We ran r2SCAN+rVV10//rev-vdW-DF2 on WOCl4 adsorbed on Si-terminated tetragonal WSi2(112) precovered with 7.2 H per nm² (1.24 nm² cell) (remark: the same calculation in rev-vdW-DF2 missed its lab check on clean surfaces; the layer rearranges into a higher form than its reference, and a lower one may exist) and found that its adsorption energy (negative if bound) is -1.87 eV.
When the gas-phase protolysis Ti(CH3O)3F + CH3OH → Ti(CH3O)4 + HF is calculated with transition-state theory with Eckart tunneling on r2SCAN-D4//ωB97X-D3(BJ) (remark: the same calculation in ωB97M-V missed its lab check on rates), the log10 of the rate constant in cm³ molecule⁻¹ s⁻¹ (100 °C, high-pressure limit) is -17.0, the log10 of the rate constant in cm³ molecule⁻¹ s⁻¹ (200 °C, high-pressure limit) is -16.0, the log10 of the rate constant in cm³ molecule⁻¹ s⁻¹ (300 °C, high-pressure limit) is -15.6 and the log10 of the rate constant in cm³ molecule⁻¹ s⁻¹ (400 °C, high-pressure limit) is -15.4.
We ran r2SCAN+rVV10 on one N2 molecule on pristine freestanding 1L InSe (physisorbed configuration) and found that its distance of its centre of mass from the sheet's mid-plane is 5.95 Å, its acute angle between the molecule's axis and the sheet's normal is 82 degrees, its Bader charge of the molecule is -0.01 e, its shortest distance from the molecule's N to the sheet's Se is 3.77 Å, its N-N bond length in the molecule is 1.099 Å and its largest displacement of an atom of the sheet is 0.01 Å.
When a Zn atom (neighbours O at 1.88, 1.92, 2.00 and 2.06 Å; nearest metal Zn at 3.00 Å; 3.07 Å from the defect) at interstitial H (charge +1; as a hydroxyl; nearest metals Zn at 2.3 Å, Ga at 2.5 Å, Zn at 2.5 Å, In at 2.7 Å and Ga at 2.9 Å) in amorphous phase of In-Ga-Zn-O with 2:1:2 cation stoichiometry is calculated with LAK on r2SCAN geometries (remark: such values missed their lab check; a learned potential made the glass), the quadrupole coupling C_Q of ⁶⁷Zn is -24.8 MHz and the field-gradient asymmetry η is 0.71.